- NiAl (CsCl prototype), Σ3 (112)[1-10] symmetric tilt grain boundary, Mo on Ni site, one impurity atom per 0.80 nm²: r2SCAN meta-GGA (remark: not checked against measurements) ΔE_seg for the lowest-energy segregation site, bulk NiAl substitutional reference (negative = attractive) -0.44 eV